crystal	symmetry	case	method	remark	result	experiment
CdPb<sub>3</sub>O<sub>4</sub>	P4mm	-	DFT (LDA)	-	hole mass (harmonic mean over directions) 0.852 m_e	-
Al<sub>2</sub>InGaO<sub>6</sub>	R3	-	DFT-PBEsol	doubtful	hole mass (harmonic mean over directions) 1.619 m_e	-
Mg<sub>2</sub>SnZn<sub>3</sub>S<sub>3</sub>Se<sub>3</sub>	P31m	-	PBE+D3(BJ)	-	hole mass (harmonic mean over directions) 1.196 m_e	-
Mg<sub>2</sub>SiGeN<sub>4</sub>	Pc	-	DFT-PBEsol	-	hole mass (harmonic mean over directions) 1.661 m_e	-
MoSeTe	P-3m1	two-dimensional structure, 2 layers	DFT-PBEsol	-	hole mass (harmonic mean over directions) 0.700 m_e	-
W2MoS4Se2	Cm	sheet, 2 layers	DFT (LDA)	-	hole mass (harmonic mean over directions) 0.910 m_e	-
YInZn<sub>2</sub>Si<sub>2</sub>N<sub>6</sub>	P1	-	DFT-PBE	doubtful	hole mass (harmonic mean over directions) 1.423 m_e	-
GaAlSb<sub>2</sub>	Pmc2<sub>1</sub>	-	DFT-PBEsol	-	hole mass (harmonic mean over directions) 0.116 m_e; shear modulus (Hill average) 29.51 GPa; Young's modulus (Hill average) 74.68 GPa; Poisson's ratio (Hill average) 0.265; Vickers hardness (empirical estimate) 4.456 GPa	Al0.5Ga0.5Sb (alloy, F-43m): Knoop hardness 335 kgf/mm² (polycrystal)
cation-ordered wurtzite Zn<sub>3</sub>WN<sub>4</sub>	-	-	DFT-PBEsol	-	hole mass (harmonic mean over directions) 1.346 m_e	-
HfZrGe<sub>2</sub>O<sub>8</sub>	P422	-	PBEsol+U	doubtful	hole mass (harmonic mean over directions) 2.384 m_e	-
ScInN<sub>2</sub>	P3m1	-	DFT-r2SCAN	doubtful	hole mass (harmonic mean over directions) 0.577 m_e	-
GaScAl2O6	P21/c	-	DFT-r2SCAN	-	hole mass (harmonic mean over directions) 1.457 m_e	-
LuOBiS<sub>2</sub>	P4/nmm	two-dimensional structure, 1 layer	PBE+D3(BJ)	-	hole mass (harmonic mean over directions) 0.103 m_e	-
In4Se3S	Cm	sheet, 1 layer	r2SCAN+D3(BJ)	doubtful	hole mass (harmonic mean over directions) 3.016 m_e	-
Sn2AsBr	Pmn21	-	DFT-PBE	-	hole mass (harmonic mean over directions) 0.299 m_e	-
Zr<sub>2</sub>S<sub>3</sub>Se	-	two-dimensional structure	DFT-r2SCAN	-	hole mass (harmonic mean over directions) 0.237 m_e	-